Simulation summary

Formula & Symmetry & Theory & Result \\
\hline
LiInAsCl & P-6m2 & PET-MAD-S 1.6 (machine-learned potential) & formation energy -0.53 eV/atom \\
niobium zinc indium silicide Nb$_4$Zn$_3$In$_6$Si$_3$ & Pmm2 & DFT (LDA) & density of states within about 0.4 eV of the Fermi level 0.360 states/eV per atom \\